Calculated properties

crystal  space group  theory  remark  maximum zone-center phonon frequency (no LO-TO splitting) [cm⁻¹]
YAuSi  P63/mmc  PET-OMat-S (machine-learned potential)  without LO-TO splitting  307
Rb2SnCl4I2  #139  PBEsol  without LO-TO splitting  280
BaSr2SnO  #123  MACE-MPA-0+D3(BJ) (machine-learned potential)  without LO-TO splitting  208
Cu4Ag5  I4/mmm  SevenNet-0 (machine-learned potential)  without LO-TO splitting  184